Simulation summary

Li3SmBi2S6 (C2/m)
functional: hybrid DFT (HSE06)
remark: 4f levels left out
calculated band gap: 2.69 eV

In$_2$Cd$_3$F$_8$ (C2/m)
functional: hybrid DFT (HSE06)
calculated band gap: 2.49 eV

Rb3SmDy2Se6 (C2/m)
functional: r2SCAN+rVV10
remark: 4f levels left out
calculated band gap: 2.21 eV

ThRaAs$_2$ (R$\bar{3}$m)
functional: hybrid DFT (HSE06)
calculated band gap: 0.72 eV